DFT results

- CpRh(CO)2/purge/O2/purge/NH3/purge sequence for thermal ALD of Rh on Rh(111), doses: 10 Pa for 2 s then 100 Pa for 10 s then 100 Pa for 10 s, with 5 s purges: a mean-field microkinetic model on r²SCAN+rVV10//rev-vdW-DF2 (worse than guessing on published processes) (remark: this model missed its lab check; the model has no sink for the precursor's carbon, so any that stays limits growth; the slab's lower magnetic state isn't used; self-limited growth, with solid C favoured) net growth per cycle (GPC) of Rh at 200 °C 4.7 atoms/nm²